Calculations on the cubic MoYRa$_{2}$O$_{6}$ (110) surface [Fm$\bar{3}$m] (8.9 Å film) with HISS yield an electronic DOS in a window of about ±0.2 eV centered on the Fermi energy of 0.369 states/eV per atom.

Calculations on the tetragonal Ru$_{2}$PuSi$_{2}$ (100) surface [I4/mmm] (6.1 Å film) with DFT-LDA yield an electronic DOS in a window of about ±0.2 eV centered on the Fermi energy of 2.429 states/eV per atom and a spin polarisation near the Fermi level of 77.39 %.

Calculations on the monoclinic Nb$_{2}$ScO$_{6}$ (001) surface [P2$_{1}$/c] (5.7 Å film) with r²SCAN yield an electronic DOS in a window of about ±0.2 eV centered on the Fermi energy of 0.294 states/eV per atom.

With HSE, we obtain for the orthorhombic CoBaSi$_{2}$ (100) surface [Pmmn] (5.8 Å film) an electronic DOS in a window of about ±0.2 eV centered on the Fermi energy of 0.479 states/eV per atom.

Calculations on the monoclinic Ga$_{2}$Sr$_{2}$Ge (010) surface [C2/m] (8.4 Å film) with GGA-PBEsol yield an electronic DOS in a window of about ±0.2 eV centered on the Fermi energy of 0.695 states/eV per atom.

Calculations on the rhombohedral Ga$_{4}$Co$_{2}$RuY (10$\bar{1}$0) surface [R$\bar{3}$m] (3.5 Å film) with HSE yield an electronic DOS in a window of about ±0.2 eV centered on the Fermi energy of 0.350 states/eV per atom, a spin polarisation near the Fermi level of 4.05 % and a maximum site-projected spin moment of 1.986 Bohr magnetons.

Calculations on the tetragonal Al$_{4}$RhRu$_{3}$ (100) surface [I4/mmm] (6.3 Å film) with r²SCAN+D3(BJ) (remark: doubtful) yield an electronic DOS in a window of about ±0.2 eV centered on the Fermi energy of 0.683 states/eV per atom.

Calculations on the tetragonal Ga$_{4}$Mn$_{2}$Sc (101) surface [I4/mmm] (7.9 Å film) with r²SCAN yield an electronic DOS in a window of about ±0.2 eV centered on the Fermi energy of 0.564 states/eV per atom, a spin polarisation near the Fermi level of -24.94 % and a maximum site-projected spin moment of 3.984 Bohr magnetons.

With r²SCAN+SOC, we obtain for the (110) surface of YScAgCu [P4mm] (11.9 Å film) an electronic DOS in a window of about ±0.2 eV centered on the Fermi energy of 0.725 states/eV per atom.

Calculations on tetragonal Al$_{3}$Co$_{4}$Ta [I4/mmm] with r²SCAN+rVV10 yield an electronic DOS in a window of about ±0.2 eV centered on the Fermi energy of 0.272 states/eV per atom, a spin polarisation near the Fermi level of 45.63 % and a maximum site-projected spin moment of 0.761 Bohr magnetons.

Calculations on the cubic ZnYMgCa (110) surface [F$\bar{4}$3m] (5.2 Å film) with DFT-LDA yield an electronic DOS in a window of about ±0.2 eV centered on the Fermi energy of 0.689 states/eV per atom.

With MS0, we obtain for the orthorhombic Pd$_{4}$MoNb (110) surface [Pmmm] (9.0 Å film) an electronic DOS in a window of about ±0.2 eV centered on the Fermi energy of 0.832 states/eV per atom.

Calculations on the (110) surface of Hf3Mn2Ag [P4/mmm] (6.6 Å film) with GGA-PBEsol yield an electronic DOS in a window of about ±0.2 eV centered on the Fermi energy of 1.084 states/eV per atom, a spin polarisation near the Fermi level of -38.72 % and a maximum site-projected spin moment of 1.895 Bohr magnetons.

With r²SCAN, we obtain for tetragonal InAg$_{2}$MgBa [I$\bar{4}$m2] an electronic DOS in a window of about ±0.2 eV centered on the Fermi energy of 0.552 states/eV per atom.

With GGA-PBEsol, we obtain for hexagonal Ga$_{3}$FeLa$_{3}$Ge$_{2}$ [P$\bar{6}$2m] an electronic DOS in a window of about ±0.2 eV centered on the Fermi energy of 0.539 states/eV per atom, a G$_{VRH}$ of 44.38 GPa, a polycrystalline Young's modulus (Hill) of 111.9 GPa, a c$_{11}$ of 109.1 GPa, a c$_{12}$ of 49.06 GPa and a c$_{13}$ of 60.62 GPa.

With GGA-PBEsol, we obtain for the monoclinic Al$_{4}$RhIr (010) surface [C2/m] (3.6 Å film) (remark: doubtful) an electronic DOS in a window of about ±0.2 eV centered on the Fermi energy of 0.402 states/eV per atom.